Simulation summary

formula & symmetry & functional & real part of the dielectric function at 633 nm & imaginary part of the dielectric function at 633 nm \\
\hline
ScZnAlSn & Pmmm, orthorhombic & DFT (r2SCAN) & 1.5 & 34 \\
ScNi8P2 & C2/m & DFT (r2SCAN) & -6.4 & 19 \\
Y8GaTe4Se3 & R-3m & r2SCAN+rVV10 & -0.08 & 6.5 \\
CaLaPdGa & Amm2 & DFT (r2SCAN) & -4.3 & 12 \\
Mg15In4Sn & P4/mmm, tetragonal & DFT (r2SCAN) & -26 & 21 \\
Ca3Mg4In4 & Immm, orthorhombic & DFT (r2SCAN) & -6.0 & 29 \\
LaPtAs & P63/mmc, hexagonal & DFT (r2SCAN) & 7.2 & 17 \\
CuRuO4 & I41/a & r2SCAN+U+rVV10 & 8.7 & 11 \\
CaVNiP2 & I-4m2, tetragonal & DFT (r2SCAN) & 7.6 & 17 \\
Ti2Mn & I4/mmm & DFT (r2SCAN) & 9.5 & 26 \\
Zr3Pd4Ge2Si2 & Immm, orthorhombic & DFT (r2SCAN) & 7.1 & 19 \\
Pt3RhTe8 & R-3m, rhombohedral & r2SCAN+rVV10 & 12 & 20 \\